DFT results

When ordered InP0.5Sb0.5 (P3m1) is calculated with DFT (PBEsol), the formation energy is -0.09 eV/atom.
When Co2RuSi6 (P-3m1) (uniaxially strained by +3% along [0001]) is calculated with DFT (PBEsol), the density of states within about 0.2 eV of the Fermi level is 0.328 states/eV per atom, the energy relative to the unstrained cell is 5.390 meV/atom and the uniaxial stress, positive in tension is 3.495 GPa.
We ran B3LYP on TiSnSr2O6 (P4/mmm) (P4mm before relaxation) and found that its calculated band gap is 3.63 eV.
When a two-dimensional crystal of ordered PtS0.5Se1.5 (cell parameters taken from Ge2SSe3) is calculated with HSE03, the calculated band gap is 1.59 eV.